Calculated properties

tetragonal Ca-Ag-Ga-Al compound CaAgGa2Al in No. 119; r²SCAN; electric field gradient Vzz at Ca: 0.86 ×10²¹ V/m²; asymmetry parameter η of the Ca EFG tensor: 0.00; Ca quadrupolar coupling magnitude: 0.848 MHz; frequency of the uppermost Ca NQR line: 0.182 MHz; electric field gradient Vzz at Ag: -1.97 ×10²¹ V/m²; asymmetry parameter η of the Ag EFG tensor: 0.00
tetragonal Ca-Pd-In compound CaPd5In2 in No. 139; r²SCAN; unscreened intraband plasma energy: 4.95 eV; minimum unscreened plasma energy over polarizations: 4.84 eV; lowest plasmon frequency: 11.02 eV; localized surface plasmon resonance quality factor −ε1/ε2 at 633 nm: 0.47; percentage of solar radiation absorbed by an opaque slab: 39 %; light transmittance τv of a 10 nm layer: 33 %
tetragonal strontium calcium rhodium arsenide Sr2CaRh4As3 in No. 115; r²SCAN; formation energy per atom: -0.8 eV/atom
IrPTe in Pbca; r²SCAN; number of electrons in occupied 5d states per Ir atom: 8.0; band center ε_5d − E_VBM of occupied Ir states: -3.03 eV; number of electrons in occupied 3p states per P atom: 3.4; band center ε_3p − E_VBM of occupied P states: -4.02 eV; number of electrons in occupied 5s states per Te atom: 1.8; band center ε_5s − E_VBM of occupied Te states: -11.99 eV